DFT results

Task: estimate the ωB97M-V//ωB97X-D3(BJ) result for gaseous Al(NEt2) (name: (diethylamido)aluminium).
Answer: vertical ionization energy 7.90 eV

Q: What does r2SCAN+rVV10 give for a free-standing (110) film of 6 cation layers cut from tetragonal (P42/nmc) HfO2 (indexed on a 3.6 × 3.6 × 5.2 Å cell, bare, held to its symmetry) (remark: not checked against measurements)?
A: The energy of the crystal that it was cut from relative to the bulk monoclinic (P21/c) phase is 127.8 meV per cation.